Calculated properties

* CaTiN2 (Pmmn), Se substituting for N (6-fold site), 1 in 16: PET-OMat-S+D3(BJ) (machine-learned potential) substitutional energy 0.30 eV
* Ge3Mo2(001) slab (#12), thickness t = 8.0 Å: DFT-PBEsol calculated band-gap energy 0.00 eV
* Ge2IrSr (#15), Na(Sr), sublattice concentration 1/8: r2SCAN+SOC density of electronic states g(E) within roughly 0.4 eV on either side of the Fermi level 0.445 states/eV per atom
* MoO5V (#85), Mg(Mo), sublattice concentration 1/4: MS-B86bl net spin magnetization integrated over the cell 0.000 μ_B, maximum site-projected spin moment 0.000 μ_B
* NiSiGe (P4/mmm): DFT-PBEsol density of electronic states g(E) within roughly 0.4 eV on either side of the Fermi level 0.320 states/eV per atom
* Ba3FeN3 (#176), P(N), sublattice concentration 1/12: DFT-HSE06 density of electronic states g(E) within roughly 0.4 eV on either side of the Fermi level 0.079 states/eV per atom, net spin magnetization integrated over the cell 0.022 μ_B, maximum site-projected spin moment 2.180 μ_B
* Ag2W3(110) slab (#12), thickness t = 8.4 Å: DFT-r2SCAN (remark: doubtful: it includes the strain energy of another functional's geometry) surface energy γ 2.16 J/m²
* AsCNb3 (#63): DFT-PBEsol ΔEf -0.68 eV atom⁻¹
* IrIn2O6 (P42/mnm), (001) surface, 9.8 Å film: r2SCAN+D3(BJ) net magnetic moment μ 0.33 μB/atom
* YScAsTe (R3m), (11-20) surface, 10.0 Å film: r2SCAN+D3(BJ)-ATM electron work function 3.41 eV
* AgPt2Y5 (#140), V(Pt)[0], simulation box of 32 atoms: r2SCAN+SOC density of electronic states g(E) within roughly 0.4 eV on either side of the Fermi level 0.994 states/eV per atom
* Al3CuNi2 (#11), Cu(Ni)[0] (site 1 of 2), 24-atom cell, chemical potentials of the pure elements: DFT-PBEsol formation energy E_f 0.96 eV
* Sc2Si3Ge3 (C2/m): BEEF-vdW (remark: doubtful: it includes the strain energy of another functional's geometry) ΔEf -0.31 eV atom⁻¹
* 2H-Se2Ta: DFT-HSE06 density of electronic states g(E) within roughly 0.4 eV on either side of the Fermi level 0.563 states/eV per atom
* chalcostibite CuS2Sb (#62): MS0 calculated maximum bandgap in the neighbourhood of the Fermi energy 0.893 eV, calculated energy of the lowest unoccupied state relative to the highest occupied state 0.893 eV [measured: optical gap = 1.5 eV (surface oxidised to antimony oxide, optical measurements)]
* Cu22Mg9Zn2Zr3 (#157), large pair separation: DFT-PBEsol density of electronic states g(E) within roughly 0.4 eV on either side of the Fermi level 0.410 states/eV per atom, binding energy Eb of the defect pair (negative for attraction) 0.003 eV